First-principles data

We ran optB88-vdW//rev-vdW-DF2 on the cleavage of adsorbed CH2CH into adsorbed C2H2 and one H adatom on the Si-terminated (021) face of TiSi2 in the C49 structure (lattice constants ordered a < c < b) (remark: not checked against measurements) and found that its energy change of the surface reaction, each species adsorbed on its own is 0.19 eV.
When the Co–Nb pair (neutral atoms, isolated) (lowest-energy electronic solution found, vs. two non-interacting atoms) is calculated with scalar-relativistic PBE0 (remark: not checked against measurements), the interatomic potential energy U(r) at r = 1.2 Å is 32.98 eV, the interatomic potential energy U(r) at r = 1.3 Å is 17.99 eV, the interatomic potential energy U(r) at r = 1.4 Å is 9.145 eV, the interatomic potential energy U(r) at r = 1.5 Å is 4.099 eV, the interatomic potential energy U(r) at r = 1.6 Å is 1.345 eV and the interatomic potential energy U(r) at r = 1.8 Å is -0.699 eV.
We ran PBEsol ΔSCF on r2SCAN+rVV10 geometries on a surface Hf atom (bonded to 6 O, and to Br of the adsorbate; 1.8 Å below the adsorbate-free surface's top heavy atom) beside the adsorbed product of the step O-H* + O-HfBr3* → (O)2HfBr2* + HBr (earlier: HfBr4 binds at O-H and loses Br as HBr) on hydroxylated m-HfO2(-111) with terminal and bridging OH coverages of 2.3 and 2.3 nm⁻² (adsorbate coverage of 0.76 per nm²) (remark: its lab check passed, but had no case like this; its calibration, in a metal, may not carry over; the product may have lower forms; less sure for a transition metal in a compound) and found that its binding energy Eb of the hafnium 4f7/2 level with respect to the vacuum level of the surface without adsorbates (calibrated to one measured line) is 21.03 eV.
We ran ωB97M-V//r2SCAN+rVV10 on the reaction Sc* + 3 F* + 2 Al(CH3)3(g) → Sc vacancy + ScF(CH3)2(g) + 2 AlF(CH3)2(g) at a top Sc atom (originally bonded to 5 F) on ScF3(100) at its fivefold site (1.62 nm² cell) (remark: r2SCAN+rVV10 missed its lab check on which materials etch; the vacancy's form may be peculiar to r2SCAN+rVV10) and found that its overall reaction energy per atom removed is 6.44 eV.
When Ga in an interstitial position in hafnon (HfSiO4) (in the lowest-energy configuration along its migration path) is calculated with DFT-PBEsol (remark: not checked against measurements), the V_rel (q = +3, EF = VBM) is 11.1 Å^3 and the relaxation volume ΔV_rel of the +3 charge state, Fermi energy at the conduction band edge is 22.1 Å^3.
We ran HISS on an In dangling bond (backed by two As and one O) with added Cl near the interface of HfO2 on In-terminated InAs(001) (0.2 Å into the InAs from interface 1, the upper cation-terminated (001) face of InAs against HfO2) (remark: one site in one model; the site was built around H, so may be tight; a lower structure may be missing; the passivant also bonds to other atoms; not checked against measurements) and found that its energy released on binding a free Cl atom, with the defect in charge state 0 both before and after is 3.44 eV, its chlorine binding energy referenced to the free atom (Fermi energy at the InAs valence-band maximum, positive if favourable) is 2.24 eV, its binding energy relative to an isolated Cl atom with the Fermi level at midgap of InAs (positive = bound) is 2.52 eV and its Cl binding energy Eb (free-atom reference, positive if bound, EF at the InAs CBM) is 2.79 eV.
We ran r2SCAN ΔSCF on r2SCAN+rVV10 geometries on a C atom (in a molecule with no bond to the surface; bonded to 3 H and N; one of 8 alike) of intact adsorbed Zr(NMe2)4 on amorphous SiO2 with 4.1 Si-CH3 per nm² (coverage 0.69 per nm²) (remark: its lab check passed, but had no case like this; one small patch, and a learned potential made the glass) and found that its binding energy Eb of the carbon 1s level with respect to the vacuum level of the surface without adsorbates (calibrated to one measured line) is 290.17 eV.
We ran r2SCAN+rVV10 on Al-doped m-ZrO2 (space group P21/c), 6.25 cat.% Al, with 1.56% compensating and 1.56% uncompensated vacancies on the O sites (no applied stress, one SQS realization with cell contents Zr30Al2O62) (remark: not checked against measurements) and found that its shortest lattice parameter of the pseudocubic cell is 5.133 Å, its middle pseudocubic lattice parameter is 5.182 Å and its longest pseudocubic lattice constant is 5.290 Å.
We ran DFT (r2SCAN) on tantalum-doped R3m InGaZnO4 with a dopant concentration of 3.1×10²¹ cm⁻³ (25% of the indium sites) (host crystal with unmixed Ga and Zn layers at its undoped r2SCAN lattice constants, regularly spaced neutral dopants, without spin-orbit effects) (remark: not checked against measurements; its carriers are neither clearly free nor bound) and found that its mean energy of the second-lowest majority-spin Ta d level in the conduction band (above the valence band edge) is 4.01 eV, its bottom of the second-lowest majority-spin Ta d level in the conduction band (above the valence band edge) is 3.65 eV, its top of the second-lowest majority-spin Ta d level in the conduction band (above the valence band edge) is 4.38 eV, its filling of the second-lowest majority-spin Ta d level in the conduction band is 0.0 % and its share on Ta of the second-lowest majority-spin Ta d level in the conduction band is 63 %.
We ran r2SCAN+rVV10 with HSE06 band edges on interstitial Na in In3AlAs4 (P-43m) (an ordered alloy, with the pure elements as reservoirs) (remark: a lower state may be missing; not checked against measurements) and found that its defect formation energy E^f for a mid-gap Fermi level is -0.34 eV and its ground-state defect charge for EF − EV = Eg/2 is 1 e.
When BCl3 adsorbate on a substrate-free MoS2 monolayer (molecular adsorption, coverage 0.72 nm⁻²) is calculated with RPA@PBEsol//r2SCAN+rVV10 (remark: not checked against measurements), the E_ads (negative for stable adsorption) is -0.31 eV.
We ran ωB97X-D3(BJ) on gaseous MoCp2(NH2)2⁻ (doublet, anion of: diamidobis(cyclopentadienyl)molybdenum) (remark: a ground state's spin is unsure) and found that its N–Mo–N interatomic angle is 77 deg.
When an In atom (bonded to 6 O at 2.08 to 2.54 Å) in InGaZnO4 (amorphous, low density, 5.24 g/cm³) (melt-quench model no. 5, without defects) is calculated with LAK on r2SCAN geometries (remark: such values missed their lab check, which had only other elements; a learned potential made the glass), the ¹¹⁵In C_Q is 157 MHz.
When an adlayer of NH on Si-terminated TaSi2(10-12) (1.53 nm² cell) is calculated with optB88-vdW//rev-vdW-DF2 (remark: not checked against measurements; the surface itself rearranges; lies above a mixture of thinner and denser layers in rev-vdW-DF2), the adlayer formation energy per adsorbate at 7.9/nm², with gaseous NH3 and H2 as reference states is -0.76 eV.
When the dissociation of adsorbed AlCl2 into adsorbed AlCl and Cl on the Al/Sc-terminated Al3Sc(111) surface is calculated with RPBE//rev-vdW-DF2, the activation energy from the adsorbed reactant is 0.17 eV.
We ran B2GP-PLYP-D3(BJ)//ωB97X-D3(BJ) on the gas-phase dissociative ionization e⁻ + CF3C≡CF → C3F3⁺ + F + 2 e⁻ (parent molecule: tetrafluoropropyne) (remark: this method's mean absolute error is over its lab check's limit) and found that its thermochemical onset at 0 K is 12.93 eV.